{"compound": "trigonal BaMgBiH", "space_group": "P3m1, #156", "method": "PET-OMAD-S (machine-learned potential)", "lowest optical phonon at the zone centre (negative if imaginary) [cm⁻¹]": 70.42}
{"compound": "tetragonal Ti3Mo2Zn", "space_group": "P4/mmm, #123", "system": "(101) slab, 6.0 Å thin film", "method": "PET-OMat-S (machine-learned potential)", "surface energy [J/m2]": 2.13}
{"compound": "Sr2Pd2Bi3", "system": "film, in (100) orientation,, slab thickness of about 11 Å, surface indexed in the ordered cell", "method": "r2SCAN", "remark": "doubtful", "work function [eV]": 3.04}
{"compound": "cubic Sc2CrH6", "space_group": "Fm-3m, #225", "system": "neutral H vacancy, cell size N_atoms = 36", "method": "PBEsol", "net spin moment of the cell [μB]": 1}